{"formula": "CmTiO₃Cl", "sg": "C2/m, #12", "xc": "r²SCAN", "Cm spin moment magnitude (with SOC) [Bohr magnetons]": 6.08}
{"formula": "Fe₁₁Mo₆C₅", "sg": "C2/m, #12", "xc": "r²SCAN", "second-order elastic constant C44 [GPa]": 67.3, "second-order elastic constant C55 [GPa]": 110, "second-order elastic constant C66 [GPa]": 97.5, "second-order elastic constant C15 [GPa]": -2.5, "second-order elastic constant C25 [GPa]": -1.3, "second-order elastic constant C35 [GPa]": 4.4}
{"formula": "Ga₄Pt₂Pd₂Sr₃", "sg": "P-3m1, #164", "xc": "r²SCAN", "optical dielectric constant (real part, 633 nm)": -8.8, "imaginary part of the dielectric constant at a wavelength of 633 nm": 18}
{"formula": "FeMnOTe", "sg": "P2₁/m, #11", "xc": "r²SCAN", "Mn 3d PDOS at E_F (states/eV/Mn atom)": 0.083, "Fe 3d PDOS at E_F (states/eV/Fe atom)": 0.64, "O 2p PDOS at E_F (states/eV/O atom)": 0.056, "Te 5s PDOS at E_F (states/eV/Te atom)": 0.002, "Te 5p PDOS at E_F (states/eV/Te atom)": 0.20}
{"formula": "In4BiTe2", "sg": "I41/amd", "xc": "r2SCAN+rVV10", "mean atomic volume [Å³ per atom]": 32.4}
{"formula": "Zr4MnIr3", "sg": "I4/mmm", "xc": "r²SCAN", "N(E_F) including spin-orbit coupling [per eV per atom]": 0.85, "SOC-corrected cohesive energy [eV per atom]": 6.27}
{"formula": "WSrBa₂O₆", "sg": "Fm-3m, #225", "xc": "r²SCAN", "mean Bader atomic volume of barium [Å^3]": 24.5, "mean Bader atomic volume of strontium [Å^3]": 14.8, "mean Bader atomic volume of tungsten [Å^3]": 8.4, "mean Bader atomic volume of oxygen [Å^3]": 14.6}
{"formula": "LaGdN2", "sg": "R-3m", "xc": "r²SCAN", "energy above hull (E_hull) [meV per atom]": 35, "cohesive energy per atom [eV per atom]": 6.00, "volumetric mass density [g/cm3]": 7.92}
{"formula": "Zr₃P₂", "sg": "Pnma, #62", "xc": "r²SCAN", "mean Bader atomic volume of zirconium [Å^3]": 15.8, "mean Bader atomic volume of phosphorus [Å^3]": 23.2}
{"formula": "Cr2AlB2", "sg": "P4/mbm", "xc": "r²SCAN", "ΔE_f [eV per atom]": -0.37}
{"formula": "MgHgZn2Se4", "sg": "I-42m", "xc": "r2SCAN+rVV10", "bulk elastic modulus [GPa]": 59}
{"formula": "Bi₂SrSb", "sg": "P4/mmm, #123", "xc": "r2SCAN+rVV10", "mean atomic volume [Å³ per atom]": 30.7}
{"formula": "Ga₅RhY", "sg": "P4/mmm, #123", "xc": "r²SCAN", "second-order elastic constant C11 [GPa]": 182, "second-order elastic constant C12 [GPa]": 34.7, "second-order elastic constant C13 [GPa]": 63.8, "second-order elastic constant C33 [GPa]": 177, "second-order elastic constant C44 [GPa]": 51.9, "second-order elastic constant C66 [GPa]": 38.2}
{"formula": "LaMnRuC2", "sg": "I-4m2", "xc": "r²SCAN", "modulus of the manganese nuclear quadrupole coupling e²Qq/h [MHz]": 47.4, "highest Mn NQR frequency [MHz]": 14.2, "zz component of the Ru electric-field-gradient tensor in its principal axis system [×10²¹ V/m²]": 5.79, "EFG asymmetry (Ru)": 0.00, "modulus of the ruthenium nuclear quadrupole coupling e²Qq/h [MHz]": 64.4, "highest Ru NQR frequency [MHz]": 19.3}
{"formula": "Mg2SiO4", "sg": "P-3m1", "xc": "r²SCAN", "second-order elastic constant C11 [GPa]": 187, "second-order elastic constant C12 [GPa]": 82.0, "second-order elastic constant C13 [GPa]": 65.5, "second-order elastic constant C33 [GPa]": 363, "second-order elastic constant C44 [GPa]": 84.8, "second-order elastic constant C14 [GPa]": 11.5}
{"formula": "Ir₃Mn", "sg": "Pm-3m, #221", "xc": "r²SCAN", "net spin moment [μB per atom]": 0.00}